crystal	functional	energy difference for the hop (final minus initial) [eV]	activation energy for migration [eV]
B hopping along O-Si³⁺-O in amorphous SiO2 with an oxygen vacancy (around 1: Si-O-Si 115° and 127°)	PET-MAD (a learned potential)	0.563	2.28
O hopping along Ge(for Si⁴⁺)-CH2(for O)-Si⁴⁺ in amorphous SiO2 with an oxygen vacancy (across 37: Si-O-Si 147°) at -6.0% strain	PET-MAD (a learned potential)	-0.887	2.03
Tl hopping along O-Si⁴⁺-O at a Si(001)/SiO2 interface, model A (around 9: Si-O-Si 134° and 138°) at +1.5% strain	PET-MAD (a learned potential)	2.82	3.20
O–Si(IV)–O jump of aluminum around site 27 in model B of amorphous SiO2 (∠Si–O–Si = 128° and 129°)	PET-MAD (a learned potential)	0.307	0.954
Ga jump along O-Sc-O, with Sc replacing Si⁴⁺, at the thick Si(001)/SiO2 interface, model C (around site 2, ∠Si-O-Si = 129° and 114°)	HSE06 (VASP, on a learned potential's structure)	0.238	0.463
O hopping along NH(for O)-Si⁴⁺-CH2(for O) at a thick Si(001)/SiO2 interface, model D (around 16: Si-O-Si 131° and 139°)	PET-MAD (a learned potential)	-2.39	1.51
phosphorus migration along the Si⁰–Si³⁺–O pathway in model A of the interface between (110) silicon and SiO2 (entry 19, with Si–Si bond length 2.37 Å and Si–O–Si bond angle 139°) under an applied strain of +4.4%	PET-MAD (a learned potential)	2.84	3.03
O hopping along Si⁰-Si²⁺-O at a rough Si(001)/SiO2 interface (entry 20: Si-Si 2.34 Å, Si-O-Si 140°) with charge +1	PET-MAD (a learned potential)	5.59	5.85
S hopping along Si¹⁺-O-Si⁴⁺ at a Si(110)/SiO2 interface, model C (across 10: Si-O-Si 135°)	HSE06 (CP2K, on a learned potential's structure)	0.277	0.875
Ge hopping along Si²⁺-O-Si⁴⁺ at a Si(001)/SiO2 interface, model A (across 25: Si-O-Si 148°)	PET-MAD (a learned potential)	0.762	1.28
carbon diffusion via O-Si⁴⁺-O around site 63 (Si-O-Si bond angles of 127° and 147°) in +5.0%-strained amorphous SiO2 in the presence of an O vacancy	PET-MAD (a learned potential)	-1.84	1.35
B migration along Si²⁺-N-Ge (N substituting for O and Ge for Si⁴⁺) at the Si(001)/SiO2 interface under +7.5% strain (model B, across site 26, Si-O-Si angle 153°)	HSE06 (CP2K, on relaxed structures)	-0.376	2.04